DFT results

Q: What does PBEsol give for SnGeTe4 (P-42c)?
A: The density is 5.687 g/cm³, the mean distance to the nearest neighbour is 2.640 Å, the lattice constant a is 6.018 Å, the lattice constant c is 11.32 Å and the mean distance from the Te site to its 2 nearest neighbours is 2.698 Å.

Q: What does PBEsol give for HfTaCN (Pmma)?
A: The computed band gap is 0.00 eV.